Computed values

| formula | space group | theory | lowest q = 0 optical phonon frequency ν$_{opt}$ (minus sign if imaginary) [cm-1] |
|---|---|---|---|
| PtPd2In | P4/mmm | DFT-LDA | 114.2 |